{"formula": "Ga4Se3Te3", "case": "2D slab", "xc": "GGA-PBE", "remark": "doubtful", "electron affinity [eV]": 4.41}